Calculated properties

Crystal, Space group, Method, Result
C4H8AgFN8, P-1, r2SCAN+rVV10, "electrons per atom (filled shells, H 1s) 0.5; band centre from the valence band top (filled shells, H 1s) -7.92 eV; electrons per atom (filled shells, F 2p) 5.7; band centre from the valence band top (filled shells, F 2p) -2.76 eV"
Cu3Au-type PdAu₃, -, r2SCAN, absorption of a small sphere in water (400 to 700 nm) 19 μm²/μm³; absorption of a small sphere in water (700 to 1350 nm) 5.8 μm²/μm³
Pa2H2SeS, P-3m1, r2SCAN, volume 16.5 Å³ per atom
ordered Rb₀.₇₅K₀.₂₅TlCl₂, R3̄m, r2SCAN+rVV10 shifted to the HSE06 gap, onset of direct absorption at 1 per μm 4.73 eV; calculated onset above band gap 0.19 eV; onset of direct absorption at 10 per μm 5.24 eV; direct absorption at 589 nm 0.00 per μm; efficiency of an ideal solar cell 0.5 μm thick by direct absorption 0.0 %